Q: What does HSE06 ΔSCF on r2SCAN+rVV10 geometries give for a surface Zr atom (bonded to 6 O; 1.3 Å below the adsorbate-free surface's top heavy atom) beside intact adsorbed GaMe3 on hydroxylated monoclinic ZrO2(-111), with 4.5 bridging OH per nm² (coverage 0.75 per nm²) (remark: its lab check passed, but had no case like this; its calibration, in a metal, may not carry over; a bond of the surface opens; less sure, as electrons probably drifted into a level that the hole pulls down; less sure for a transition metal in a compound)?
A: The E_B(Zr 3d5/2) (adsorbate-free surface E_vac = 0, calibrated to one experimental line) is 186.54 eV.